Simulation summary

formula	case	method	remark	adsorption energy of the unreacted molecule (negative = exothermic) [eV]	reaction energy ΔE_r from the isolated reactants to the product [eV]
silicon (100)-(2×1) with a single hydrogen on each dimer atom	etch step (*Si)2(*SiH)SiH + CF2(g) → (*Si)2SiH-CF2-*SiH (CF2 inserting into the Si-Si dimer bond), in-plane supercell area: 1.18 nm2	r2SCAN+rVV10	not checked against measurements	-0.18	-2.52